Formula & Space group & System & Functional & Remark & Electron affinity [eV] & experiment \\
\hline
ordered In0.25Al0.75As & Cm, no. 8 & (010) surface, 10.2 Å film & r²SCAN & - & 3.8 & - \\
wurtzite indium(III) antimonide & P6_3mc, no. 186 & (11-20) surface, 9.2 Å film & HSE03 & - & 3.6 & InSb (cubic, F-43m): electron affinity = 4.59 eV \\
GaAlNAs & P3m1 & (11-20) surface, 3.6 Å film & r²SCAN & - & 3.1 & - \\
ordered GeS0.25Se0.25Te0.5 & Pm, no. 6 & two-dimensional crystal, 1 layer & rev-vdW-DF2 & - & 3.9 & - \\
MgCdTe2 & R3m & (11-20) surface, 7.0 Å film & LDA & - & 4.0 & - \\
Bi3SbSe3Te3 & Cm, no. 8 & two-dimensional crystal, 1 layer & LDA & - & 4.7 & - \\
SiO2 & I-4 & (110) surface, 18.8 Å film & PBE & - & 4.3 & SiO2 (amorphous): electron affinity = 0.9 eV (298 K) \\
SnO2 (stannic oxide) & P3_121, no. 152 & (0001) surface, 10.4 Å film & PBE+D3(BJ) & - & 5.4 & SnO2 (P42/mnm): electron affinity = 4.8 eV \\
alpha-sodium disulfide & - & (10-10) surface, 4.4 Å film & PBE & - & 2.2 & - \\
ordered Sb2Se1.5Te1.5 & Pm, no. 6 & two-dimensional crystal, 2 layers & PBE+D3(BJ) & doubtful & 4.8 & - \\
2H-tungsten telluride & - & two-dimensional crystal, 2 layers & revPBE & - & 3.4 & - \\
ordered HfS1.5Se0.5 & Cm, no. 8 & two-dimensional crystal, 2 layers & HSE06 & - & 4.9 & - \\